Calculations on a free-standing (111) slab, 2.2 nm thick, of Rh (rhodium metal) [Fm-3m] (at 300 K, for charge transport in the [10-1] direction in a slab of 10 atomic planes) with RPBE on rescaled r2SCAN geometries (remark: not checked against measurements; functionals differ widely on its moments) yield a ballistic conductance per unit width of 52.3 G₀/nm, a ballistic electrical conductance divided by cross-section area of 1.82 ×10¹⁵ S/m², a Sharvin conductance per unit area relative to the bulk value of 0.805 and a relative conductivity σ/σ_bulk (constant-τ approximation, same τ for both) of 0.647.
With B2GP-PLYP-D3(BJ)//ωB97X-D3(BJ), we obtain for the electron-induced dipolar dissociation of gaseous SiHBr into Br⁻ and SiH⁺ (remark: not checked against measurements) a thermodynamic threshold energy at 0 K of 8.33 eV.
Calculations on Ir on Al's site in wurtzite AlN [P63mc] (charge +2, no free-carrier scattering, 1e20 defects/cm³, averaged over directions) with r2SCAN + T-matrix and Boltzmann transport (remark: this method missed its lab check on dopants that give free carriers; the defect's scattering is probably a little low) yield a lattice thermal conductivity κL at 200 K of 121 W m-1 K-1, a lattice thermal conductivity κL at 400 K of 84.4 W m-1 K-1 and a lattice thermal conductivity κL at 600 K of 64.5 W m-1 K-1.
With HSE06 on r2SCAN geometries, we obtain for an O atom (bonded to 2 Ga and 1 Zn; 2.56 Å from the defect) at interstitial H (charge -1; as H on metal; nearest metals Ga at 1.5 Å, Ga at 2.8 Å, Zn at 3.0 Å, Ga at 3.1 Å and Zn at 3.7 Å) in reduced-density amorphous InGaZnO4 (ρ = 5.24 g cm⁻³) (remark: such values missed their lab check; a learned potential made the glass; usually not the lowest form at this charge) a C_Q (e²qQ/h) of ¹⁷O of 5.03 MHz.